DFT results

B3LYP-D4/C-PCM run on first transition state in the aqueous cleavage of the B-O bond of B(OH)2-OSi(OH)3 (a cluster model of borosilicate glass) by HF, 4 further explicit waters, etchant at 1 mol/L, associative path; at this point: B-F forms finished: B-O distance (bond to the leaving group) = 1.401 Å, magnitude of the imaginary frequency = 273 cm-1, B-F distance (forming bond) = 1.945 Å, angle between the forming bond and the bond to the leaving group = 99 degrees
PBE0-D3(BJ)/SMD//B3LYP-D4 run on aqueous oxidation of the Si-Sb bond of SiF3-SbH2 (a cluster model of antimony-doped silicon) by peracetic acid, 3 further explicit waters, etchant at 1 mol/L, multistep oxidation (remark: this method missed its lab check) finished: Gibbs energy barrier at 25 °C (largest rise from the reactants or any minimum reached first) = 42.1 kJ/mol, log10 of the Eyring rate per bond in s⁻¹ (25 °C, 1 mol/L of etchant) = 5.4
r²SCAN run on non-crystalline In–Ga–Zn oxide with [In]:[Ga]:[Zn] = 2:1:3, O atom (bonded to 1 Ga and 2 Zn; 2.86 Å from the defect) at an O vacancy holding one H (charge +1; as H on metal; the missing O was bonded to 2 In and 2 Zn; nearest metals Zn at 2.0 Å, In at 2.1 Å, In at 2.4 Å, Zn at 2.5 Å and Zn at 3.5 Å) (remark: such values missed their lab check; a learned potential made the glass) finished: quadrupole coupling C_Q of ¹⁷O = 4.55 MHz, field-gradient asymmetry η = 0.17
DD-r²SCAN run on HfO2 (Pca21), La on Hf's site next to La on Hf's site, in its lowest form at each charge (remark: the pair may not be bound; not checked against measurements) finished: relaxation volume (charge -2, Fermi level at the valence band top) = 29.8 Å³, relaxation volume (charge -2, Fermi level at the conduction band bottom) = 26.2 Å³, slope of the formation energy with tensile biaxial strain in the (001) plane (charge -2, Fermi level at the valence band top) = -560 meV/%, slope of the formation energy with tensile strain under uniaxial stress along [100] (charge -2, Fermi level at the valence band top) = -130 meV/%
HSE06 run on alpha-Al2O3 (R-3c), C on O's site next to Ga on Al's site, charge +1, spin 1/2, about C1 symmetry, nucleus: Ga with 5 O at 1.89 to 2.11 Å and 1 C at 2.01 Å, part of the defect, 2.01 Å from the atom with the most spin (remark: this charge is never the stable one; the isotropic part lacks core polarization) finished: principal ⁶⁹Ga hyperfine value (smallest in size) = 133 MHz, principal ⁶⁹Ga hyperfine value (middle in size) = 135 MHz, principal ⁶⁹Ga hyperfine value (largest in size) = 184 MHz
DD-PBE0 on HSE06 geometries run on 4H-SiC, F–Be complex (FC–BeSi), 4H polytype, charge 0, spin 1/2, on the hexagonal site of Si and the quasi-cubic site of C, about C1 symmetry, nucleus: Si with 4 C at 1.88 to 1.89 Å, 2.91 Å from the atom with the most spin (remark: this charge is never the stable one; the isotropic part lacks core polarization) finished: isotropic ²⁹Si hyperfine coupling a = -34.1 MHz, axial ²⁹Si hyperfine coupling b (A∥ = a + 2b) = -1.96 MHz
HSE06 run on low quartz (SiO₂), H–Al complex (Hᵢ–Al_{Si}), net spin 0 μB at charge 0 and 1 μB at charge -1 (remark: one charge is never the lowest (negative U)) finished: mass-weighted displacement ΔQ between the charge states (0/-1) = 3.72 amu^½ Å, largest displacement of an atom between the charge states (0/-1) = 1.46 Å
HSE06 on r²SCAN geometries run on Sb-doped InGaZnO₄ (R3m, 11.1% of Zn sites substituted, 1.4×10²¹ cm⁻³), crystal with Ga and Zn in separate layers, periodic array of neutral dopants, at the undoped r2SCAN lattice, site symmetry m, no spin-orbit coupling (remark: not checked against measurements) finished: theoretical band gap of the undoped host = 2.995 eV